First-principles data

formula; case; theory; remark; result
Pca2₁ ZrO2 with 3.12% Y on cation sites and 1.56% F on anion sites; σ = 0, Zr31YO63F SQS (one configuration), monodomain, direction 1 = longest axis, direction 3 = +P defined from the fluorite structure; LDA; not checked against measurements; "C11 397 GPa; C22 389 GPa; C33 371 GPa; C23 133 GPa; C13 128 GPa; C12 165 GPa"
In-doped wurtzite Ga0.75Sc0.25N with In on 2.08% of cation sites; zero pressure, one Ga35Sc12InN48 SQS, single-domain state; PBEsol; not checked against measurements; "C11 283 GPa; C12 134 GPa; C13 115 GPa; C33 254 GPa; C44 74 GPa"
polar orthorhombic (Pca21) Hf0.5Zr0.5O2 with Lu on 6.25% of the cation sites and Ta on 6.25% of the cation sites; stress-free, one quasi-random Hf14Zr14Lu2Ta2O64 cell, single domain, axis 1 the long one and 3 along the polarization as counted from fluorite; PBEsol; not checked against measurements; "C11 371 GPa; C22 382 GPa; C33 371 GPa; C23 127 GPa; C13 114 GPa; C12 147 GPa"
Pca2_1 ZrO2:Sn with 3.12% Sn on the cation sublattice and 1.56% uncompensated O vacancies on the O sublattice; σ = 0, Zr31SnO63 SQS (one configuration), monodomain, direction 1 = longest axis, direction 3 = +P defined from the fluorite structure; HSE06; not checked against measurements; "C11 333 GPa; C22 379 GPa; C33 377 GPa; C23 123 GPa; C13 92 GPa; C12 122 GPa"
ZrO2:Er (Pca2₁, 6.25% cation-site substitution, 1.56% of O sites vacant for charge balance); σ = 0, Zr30Er2O63 SQS (one configuration), monodomain, direction 1 = longest axis, direction 3 = +P defined from the fluorite structure; r2SCAN+rVV10; not checked against measurements; "C11 360 GPa; C22 375 GPa; C33 370 GPa; C23 125 GPa; C13 113 GPa; C12 146 GPa"
Hf0.5Zr0.5O2:Y (Pca2₁, 12.5% cation-site substitution, 3.12% of O sites vacant for charge balance); ε_biax = +2%, (111) film, one Hf14Zr14Y4O62 SQS, monodomain, axes: 1 long, 3 along P (P = 0 in fluorite); r²SCAN; "not checked against measurements; the polar phase is strongly distorted"; "C11 244 GPa; C22 358 GPa; C33 365 GPa; C23 114 GPa; C13 69 GPa; C12 91 GPa"
ZrO2:Bi (Pca2₁, 12.5% cation-site substitution, 3.12% of O sites vacant for charge balance); σ = 0, Zr28Bi4O62 SQS (one configuration), monodomain, direction 1 = longest axis, direction 3 = +P defined from the fluorite structure; LDA; not checked against measurements; "C11 318 GPa; C22 325 GPa; C33 321 GPa; C23 119 GPa; C13 115 GPa; C12 138 GPa"
Ti-doped polar orthorhombic Hf0.5Zr0.5O2 (Pca2₁) with Ti on 3.12% of cation sites; σ = 0, Zr16Hf15TiO64 SQS (one configuration), monodomain, direction 1 = longest axis, direction 3 = +P defined from the fluorite structure; PBEsol; not checked against measurements; "C11 361 GPa; C22 382 GPa; C33 371 GPa; C23 124 GPa; C13 106 GPa; C12 140 GPa"